{"compound": "NaAgF2", "space_group": "P2_1/m", "system": "under uniaxial strain of +2% in the [100] direction", "method": "DFT-r2SCAN", "longest Ag–neighbour distance in the first coordination sphere [angstrom]": 2.894, "average transverse strain [%]": -0.678}
{"compound": "Ag2HgBr2I2", "space_group": "P1", "method": "DFT-r2SCAN", "longest Ag–neighbour distance in the first coordination sphere [angstrom]": 2.837}